| formula | space group | case | method | remark | Nb local moment for q = 0 (PAW sphere) [μB] |
|---|---|---|---|---|---|
| rutile magnesium difluoride | P4₂/mnm, tetragonal | Nb_Mg | r²SCAN | the spin is unsure | 2.31 |